DFT results

HSE06 on r2SCAN geometries gives a Ga atom (bonded to 4 O; 3.90 Å from the defect) at interstitial H (charge -1; as a hydroxyl; nearest metals In at 2.6 Å, In at 2.8 Å, In at 2.9 Å, Ga at 3.0 Å and In at 3.1 Å) in a-InGaZnO (In:Ga:Zn = 2:2:1) (remark: such values missed their lab check; a learned potential made the glass; the structure isn't a minimum in HSE06; metals trap two of the electrons, and in HSE06 such forms are almost never as stable as charge +1; includes a lasting rearrangement of the glass) a ⁷¹Ga quadrupolar coupling constant C_Q of 16.2 MHz.
LAK on r2SCAN geometries gives a Ga atom (bonded to 4 O; 3.29 Å from the defect) at an O vacancy holding one H (charge -1; as H on metal; the missing O was bonded to 1 In, 1 Ga and 1 Zn; nearest metals In at 1.6 Å, Ga at 1.7 Å, Zn at 2.5 Å, Zn at 2.7 Å and Ga at 3.7 Å) in a-InGaZnO₄ (remark: such values missed their lab check; a learned potential made the glass; metals trap two of the electrons, and in HSE06 such forms are almost never as stable as charge +1) a ⁷¹Ga quadrupolar coupling constant C_Q of 9.1 MHz.
LAK on r2SCAN geometries predicts that a Ga atom (bonded to 4 O; 3.36 Å from the defect) at an O vacancy (charge 0; the missing O was bonded to 3 Ga; nearest metals Ga at 1.6 Å, Ga at 1.6 Å, Ga at 1.9 Å, Ga at 3.4 Å and Ga at 3.5 Å) in a-Ga₂O₃ (remark: such values missed their lab check; a learned potential made the glass) has a ⁷¹Ga quadrupolar coupling constant C_Q of -8.8 MHz.
LAK on r2SCAN geometries predicts that a Ga atom (bonded to 4 O; 3.73 Å from the defect) at interstitial H (charge -1; as H on metal; nearest metals Ga at 1.6 Å, In at 1.8 Å, Ga at 3.3 Å, In at 3.3 Å and In at 3.5 Å) in a-InGaO (In:Ga = 1:1) (remark: such values missed their lab check; a learned potential made the glass; usually not the lowest form at this charge; includes a lasting rearrangement of the glass) has a ⁷¹Ga quadrupolar coupling constant C_Q of -13.3 MHz.
LAK on r2SCAN geometries gives a Ga atom (bonded to 4 O at 1.82 to 1.85 Å) in amorphous In-Ga-Zn oxide (In:Ga:Zn = 2:1:1) (defect-free, quenched sample 4) (remark: such values missed their lab check; a learned potential made the glass) a ⁷¹Ga quadrupolar coupling constant C_Q of -7.5 MHz.
r2SCAN predicts that a Ga atom (bonded to 4 O at 1.82 to 1.89 Å) in a-InGaZnO (In:Ga:Zn = 1:3:2) (quenched sample no. 5, free of defects) (remark: such values missed their lab check; a learned potential made the glass) has a ⁷¹Ga quadrupolar coupling constant C_Q of -13.3 MHz and a quadrupolar asymmetry parameter η_Q of 0.57.
LAK on r2SCAN geometries predicts that a Ga atom (bonded to 4 O; 2.95 Å from the defect) at an O vacancy holding two H (charge 0; as two H on metals; the missing O was bonded to 1 In, 1 Ga and 2 Zn; nearest metals In at 1.9 Å, Zn at 2.4 Å, Zn at 2.4 Å, Ga at 2.7 Å and Zn at 3.4 Å) in a-InGaZnO (In:Ga:Zn = 1:1:2) (remark: such values missed their lab check; a learned potential made the glass; includes a lasting rearrangement of the glass; the sign means little, as η is near 1) has a ⁷¹Ga quadrupolar coupling constant C_Q of 12.2 MHz.
LAK on r2SCAN geometries predicts that a Ga atom (bonded to 4 O; 3.76 Å from the defect) at an O vacancy holding one H (charge -1; as H on metal; the missing O was bonded to 2 Ga and 1 Zn; nearest metals Ga at 1.6 Å, Ga at 1.7 Å, Zn at 2.1 Å, Zn at 2.6 Å and Zn at 3.5 Å) in a-GaZnO (Ga:Zn = 1:2) (remark: such values missed their lab check; a learned potential made the glass; metals trap two of the electrons, and in HSE06 such forms are almost never as stable as charge +1; the sign means little, as η is near 1) has a ⁷¹Ga quadrupolar coupling constant C_Q of 16.6 MHz.
r2SCAN with semicore states gives a Ga atom (bonded to 4 O at 1.80 to 1.88 Å) in a-InGaZnO (In:Ga:Zn = 1:4:1) (quenched sample no. 1, free of defects) (remark: such values missed their lab check; a learned potential made the glass) a ⁷¹Ga quadrupolar coupling constant C_Q of -19.3 MHz.
HSE06 on r2SCAN geometries predicts that a Ga atom (neighbours O at 1.83, 1.87 and 1.91 Å; H at 1.53 Å; nearest metal Ga at 3.13 Å; 1.53 Å from the defect) at an O vacancy holding one H (charge -1; as H on metal; the missing O was bonded to 1 In, 2 Ga and 1 Zn; nearest metals Ga at 1.6 Å, In at 1.8 Å, Ga at 2.1 Å, Zn at 2.6 Å and Zn at 3.6 Å) in a-InGaZnO (In:Ga:Zn = 1:2:1) (remark: such values missed their lab check; a learned potential made the glass; metals trap two of the electrons, and in HSE06 such forms are almost never as stable as charge +1) has a ⁷¹Ga quadrupolar coupling constant C_Q of -29.5 MHz and a quadrupolar asymmetry parameter η_Q of 0.20.